First-principles data

monoclinic ordered In0.5Al0.25Ga0.25P0.75As0.25 (#8) | mBEEF | alloy formation enthalpy from the Cmm2 parent compounds In2Ga2P3As and In2Al2P3As: 1.137 meV/atom